* SrTiV2O8 (P-3m1, trigonal), +3.6% (11-20) biaxial strain: PET-OMat-S (machine-learned potential) cell volume per atom 15.9 Å3/atom
* Y3Co2Zn (P4/mmm, tetragonal): r²SCAN minimum optical phonon frequency ω_min at the Γ point (imaginary modes negative) 74.95 1/cm
* TiTaPt2AlCu3 (Pmm2), -1% biaxial strain in the (001) plane: BLYP mean density of states in a window of roughly ±0.2 eV centred on EF 0.637 states/eV per atom
* Zn4SiGe3O12 (Cm, monoclinic), ε_biax = +3% in the (010) plane, all other strains zero: GW (G0W0@PBEsol) calculated smallest valence-to-conduction band gap at the same k-point 5.383 eV
* AmBi (R-3m, rhombohedral): PBEsol second-order elastic constant C44 42.58 GPa, maximum zone-centre phonon frequency ω_max of the modelled cell 107.5 1/cm, largest local magnetic moment (spin contribution) 6.326 Bohr magnetons, isotropic Poisson ratio (VRH) 0.314, isotropic aggregate VP 2.502 km s⁻¹, transverse acoustic velocity vT in polycrystalline form 1.303 km s⁻¹
* Sr2P2O5 (Immm, orthorhombic): r²SCAN calculated smallest valence-to-conduction band gap at the same k-point 0.741 eV
* PtZn7 (Fm-3m, cubic): PBEsol+SOC calculated band gap 0.00 eV
* La2TaNbO8 (C2): HSE06 cell volume per atom 13.8 Å3/atom
* Zn3TlFeO6 (R3m, rhombohedral): EV93 mean density of states in a window of roughly ±0.4 eV centred on EF 0.324 states/eV per atom, spin polarization near the Fermi level -48.01 %, largest local magnetic moment (spin contribution) 2.735 Bohr magnetons
* Ti3GaN2 (P6_3/mmc, hexagonal), P = 2.5 GPa: r²SCAN cell length a 2.985 Å, lattice constant c 18.05 Å, D_calc 5.755 g cm⁻³, mean nearest-neighbour (NN) spacing 2.185 Å, minimum first-shell distance around Ga 2.751 Å, longest Ga–neighbour distance in the first coordination sphere 2.985 Å
* thortveitite-type Mg2As2O7: DD-r2SCANH calculated smallest valence-to-conduction band gap at the same k-point 7.205 eV, median energy of optical excitations 14.62 eV
* In2Ga5P7 (R3m), +4.5% uniaxial strain along [0001]: PBEsol cell volume per atom 22.2 Å3/atom
* ordered In0.25Al0.75N (Pm, monoclinic), +1% (001) biaxial strain: PBEsol minimum optical phonon frequency ω_min at the Γ point (imaginary modes negative) 133.0 1/cm, relative permittivity εr (electronic contribution, averaged over directions) 5.307, n_avg (long-wavelength limit, mean over directions) 2.304
* C18H14O2S2 (P-1, triclinic), P = 1 GPa: rev-vdW-DF2 hole effective mass (harmonic mean over directions) 1.475 mₑ
* GaAs5Se6Te3 (P3m1, trigonal), +3% (0001) biaxial strain: MACE-MPA-0+D3(BJ) (machine-learned potential) total energy per atom referenced to zero strain 9.418 meV/atom, mean in-plane normal stress in the tension-positive convention 2.002 GPa
* Au2In4Pb (I4mm): PBEsol calculated band gap 0.00 eV